{"formula": "InGaZnO4 quenched into the amorphous state at 3 K ps⁻¹", "case": "Zn atom (bonded to 4 O at 1.90 to 2.08 Å), quenched structure 4, no defects", "xc": "r2SCAN with semicore states", "remark": "such values missed their lab check; a learned potential made the glass", "⁶⁷Zn quadrupole coupling constant (C_Q) [MHz]": 36.8}
{"formula": "amorphous In-Zn oxide (In:Zn = 1:3)", "case": "Zn atom (bonded to 4 O; 3.99 Å from the defect) (the higher in coupling of 2 such) at an O vacancy holding one H (charge -1; as H on metal; the missing O was bonded to 1 In and 3 Zn; nearest metals Zn at 1.5 Å, Zn at 1.7 Å, Zn at 1.8 Å, Zn at 2.6 Å and Zn at 2.9 Å)", "xc": "HSE06 on r2SCAN geometries", "remark": "such values missed their lab check; a learned potential made the glass; metals trap two of the electrons, and in HSE06 such forms are almost never as stable as charge +1", "⁶⁷Zn quadrupole coupling constant (C_Q) [MHz]": -19.4}
{"formula": "amorphous In-Ga-Zn-O (In:Ga:Zn = 1:1:2)", "case": "Zn atom (bonded to 4 O; 2.36 Å from the defect) at interstitial H (charge +1; as a hydroxyl; nearest metals Ga at 2.3 Å, Zn at 2.4 Å, Zn at 2.5 Å, Zn at 2.6 Å and In at 3.1 Å)", "xc": "LAK on r2SCAN geometries", "remark": "such values missed their lab check; a learned potential made the glass", "⁶⁷Zn quadrupole coupling constant (C_Q) [MHz]": -16.9}